Calculated properties

optB88-vdW run on AlCl3 (C2/m), sheet, 3 layers finished: electron band mass = 1.38 m_0
DFT-PBEsol run on Ga5AlN6 (Cm, no. 8) finished: electron band mass = 0.20 m_0
DFT-PBE run on Tl3TaSe4 (I-43m, no. 217) finished: electron band mass = 1.01 m_0
PBEsol+D3(BJ) run on BiTeI (P3m1, no. 156), two-dimensional (2D) nanosheet, 1-layer finished: electron band mass = 0.19 m_0